DFT results

Compound; Symmetry; System; Method; Remark; Result
TiRuO4; I41md; -; PW91; -; DOS near EF (about ±0.4 eV) 0.462 states/eV per atom
GaAlNAs; P3m1; Zn_Al, 11.1% Zn; GGA-PBE; -; DOS near EF (about ±0.4 eV) 0.106 states/eV per atom
Ti3C2Ge MAX phase; -; Sn_Ge, 25% Sn; LAK; -; DOS near EF (about ±0.4 eV) 0.310 states/eV per atom
ordered Co2Hf0.5Zr0.5SiGe; Amm2; -; GGA-PBEsol; -; "DOS near EF (about ±0.4 eV) 0.628 states/eV per atom; mixing energy relative to Co4HfZrSi4 and Co4HfZrGe4 in the Cmmm structure 1.938 meV atom⁻¹"
NbWS3Se; P3m1; -; GGA-PBE; doubtful; DOS near EF (about ±0.4 eV) 0.395 states/eV per atom
Mg4P2Se; P4/mmm; neutral Se interstitial, 28-atom cell; PBE+D3(BJ); -; DOS near EF (about ±0.4 eV) 0.352 states/eV per atom
Ti2SiGe; C2/m; In substituting for Si, 14.3% In; GGA-PBEsol; -; DOS near EF (about ±0.4 eV) 0.651 states/eV per atom
MgCuAl4O8; F-43m; neutral v_O (next to 3 Al and 1 Mg), 28-atom cell; GGA-PBEsol; doubtful: the average over energy may be far from the value at the Fermi level itself, and can even change the other way; DOS near EF (about ±0.4 eV) 0.255 states/eV per atom
CoNiPt6Si8; Cm; -; AM05; -; "DOS near EF (about ±0.4 eV) 0.263 states/eV per atom; mixing energy relative to NiPt3Si4 and CoPt3Si4 in the Pm structure -1.771 meV atom⁻¹"
Rb3Bi; P63/mmc; -; PBE+D3(BJ); -; DOS near EF (about ±0.4 eV) 0.144 states/eV per atom
MnCoB4; Pmm2; Ru_Co, 1 in 4; GGA-PBEsol; -; DOS near EF (about ±0.4 eV) 0.304 states/eV per atom
In4BiP3; I4mm; -; GGA-PBEsol; doubtful; DOS near EF (about ±0.4 eV) 0.284 states/eV per atom
GeSiCSn; P63mc; neutral C vacancy, 32-atom cell; MS2; -; DOS near EF (about ±0.4 eV) 0.125 states/eV per atom
Ag7Cu6Al; Pm; neutral v_Cu (site 6 of 6), 28-atom cell; LDA; -; DOS near EF (about ±0.4 eV) 0.290 states/eV per atom
Ni; Fm-3m; neutral Ni interstitial, 27-atom cell; GGA-PBE; -; "DOS near EF (about ±0.4 eV) 1.501 states/eV per atom; degree of spin polarisation around EF -63.90 %; cell spin magnetic moment 16.91 Bohr magnetons; max. atomic spin moment ms 0.744 Bohr magnetons"
GeSi3C3Sn; P3m1; -; PBE+D3(BJ); -; DOS near EF (about ±0.4 eV) 0.140 states/eV per atom
Nb2GaC; P63/mmc; neutral H_i, 32-atom cell; rev-vdW-DF2; -; DOS near EF (about ±0.4 eV) 0.374 states/eV per atom
SrCu2Sb2; Cmme; Pb_Sb (5-fold site), 1 in 12; r²SCAN; doubtful; DOS near EF (about ±0.4 eV) 0.290 states/eV per atom
Ni4SiGe3; Pm; -; GGA-PBEsol; -; DOS near EF (about ±0.4 eV) 0.309 states/eV per atom
L12 HfRh3; -; Ti_Hf, 1 in 8; GGA-PBEsol; -; DOS near EF (about ±0.4 eV) 0.911 states/eV per atom
Hf5Nb3C8; P4/mmm; P_C (site 5 of 5), 12.5% P; GGA-PBEsol; -; DOS near EF (about ±0.4 eV) 0.275 states/eV per atom
hexagonal close-packed Ti; -; Mo_Ti, 1 in 36; GGA-PBE; -; DOS near EF (about ±0.4 eV) 1.303 states/eV per atom
Ba2NbTiO6; P4/mmm; -; GGA-PBEsol; -; DOS near EF (about ±0.4 eV) 0.211 states/eV per atom
AlIn3; Pm-3m; -; GGA-PBE; doubtful; DOS near EF (about ±0.4 eV) 0.497 states/eV per atom